Computed values

Calculations on SiHMe2(OiPr), 250 °C with B3LYP-D3(BJ) saddle energies with OrbMol vibrations in transition-state theory and a hole-coating simulation yield a log10 of the exposure that coats the hole, in Pa·s of 10.4 and a log10 of the slower surface's coated share of -3.95.
With B3LYP-D3(BJ) saddle energies with OrbMol vibrations in transition-state theory and a hole-coating simulation, we obtain for GeH2(OMe)(NH2), 200 °C a log10 of the exposure that coats the hole, in Pa·s of 3.49.